α-VO(TeO$_{3}$) by r²SCAN+U => vibrational free energy (50 K) 70 meV/atom, vibrational free energy (100 K) 68 meV/atom, vibrational free energy (200 K) 60 meV/atom, vibrational free energy (298 K) 44 meV/atom, vibrational free energy (600 K) -40 meV/atom, vibrational free energy (1000 K) -206 meV/atom
AgCuCdSnSe$_{4}$ [I$\bar{4}$], hole transport by r²SCAN+SOC (remark: The undoped crystal's own electrons and holes change the coefficient by 10 μV/K or more up to 10¹⁹ per cm³ at 300 K, up to 10²⁰ at 600 K and up to 10²⁰ at 900 K, and the second set's often at heavier doping and lower temperature too. Those values, of which some even have their sign reversed, hang on the gap, and on giving electrons and holes the same relaxation time. r2SCAN usually makes a gap too narrow. HSE06 gives these bands a gap of 0.56 eV) => Seebeck coefficient at 600 K (doping 1e+18 per cm³) -56 μV/K, Seebeck coefficient at 600 K (doping 1e+19 per cm³) 36 μV/K, Seebeck coefficient at 600 K (doping 1e+20 per cm³) 245 μV/K, Seebeck coefficient at 600 K (doping 1e+21 per cm³) 124 μV/K
betaII-Li$_{2}$MnSiO$_{4}$, at T = 600 K by r²SCAN+U => lattice thermal conductivity within one 100 nm grain (a) 4.8 W/(m K), lattice thermal conductivity within one 100 nm grain (b) 2.5 W/(m K), lattice thermal conductivity within one 100 nm grain (c) 3.5 W/(m K)
Ca$_{4}$Cu$_{3}$Zn [Pmm2] by DFT (r2SCAN) => plasma energy 4.3 eV, root mean square Fermi speed 0.54 ×10⁶ m/s, states of both spins at Fermi level 0.59 per eV per atom, electron phonon coupling lambda 0.27, transport electron phonon coupling 0.27, phonon energy below which half of the transport coupling lies 12 meV